Calculated properties

Calculations on free holes in monoclinic TaBaF7 (space group P2_1/m) with HSE06 + SOC (remark: The holes are so heavy that they may hop rather than move in bands, which the calculation assumes) yield a highest power factor over relaxation time (300 K) of 11 ×10¹⁰ W/(m K² s), a highest power factor over relaxation time (600 K) of 12 ×10¹⁰ W/(m K² s) and a highest power factor over relaxation time (900 K) of 10 ×10¹⁰ W/(m K² s).

With r2SCAN + SOC, we obtain for free holes in orthorhombic BaS3 (space group P2_12_12) (remark: The undoped crystal's own electrons and holes change the coefficient by 10 μV/K or more up to 10¹⁸ per cm³ at 900 K, and the second set's often at heavier doping and lower temperature too. Those values hang on the gap, and on giving electrons and holes the same relaxation time. r2SCAN usually makes a gap too narrow. HSE06 gives these bands a gap of 1.98 eV) a highest power factor over relaxation time (300 K) of 13 ×10¹⁰ W/(m K² s), a highest power factor over relaxation time (600 K) of 20 ×10¹⁰ W/(m K² s) and a highest power factor over relaxation time (900 K) of 21 ×10¹⁰ W/(m K² s).

Calculations on electron carriers in triclinic Zn2(HPO3)2·5H2O (space group P-1) with r2SCAN + SOC yield a highest power factor over relaxation time (300 K) of 4.2 ×10¹⁰ W/(m K² s), a highest power factor over relaxation time (600 K) of 11 ×10¹⁰ W/(m K² s) and a highest power factor over relaxation time (900 K) of 16 ×10¹⁰ W/(m K² s).

With HSE06 + SOC, we obtain for electron carriers in orthorhombic ScAsS3 (space group Pnma) a highest power factor over relaxation time (300 K) of 24 ×10¹⁰ W/(m K² s), a highest power factor over relaxation time (600 K) of 36 ×10¹⁰ W/(m K² s) and a highest power factor over relaxation time (900 K) of 44 ×10¹⁰ W/(m K² s).